DFT results

With r²SCAN+U, we obtain for CaCoF$_6$Sr in P$\bar{3}$1c, no. 163 a local magnetic moment on Co of 2.65 μ_B. Calculations on La$_2$Rb$_3$S$_6$Sm in C2/m, no. 12 with r²SCAN+rVV10 yield a nearest-neighbour bond length d(Sm–S) of 2.84 Å, a nearest-neighbour bond length d(La–S) of 2.91 Å and a nearest-neighbour bond length d(Rb–S) of 3.33 Å. Calculations on Br$_8$CsHg$_2$In in P$\bar{1}$, no. 2 with r²SCAN+rVV10 yield an energy above the convex hull of 34 meV atom⁻¹, a cohesive energy (E$_{coh}$) of 2.34 eV/atom, a ρ of 5.47 g/cm³ and a formation enthalpy with spin-orbit coupling of -0.944 eV/atom. With r²SCAN+U, we obtain for CoMo$_2$O$_{10}$Sb$_2$ in C2/c, no. 15 a saturation magnetization of 0.17 T.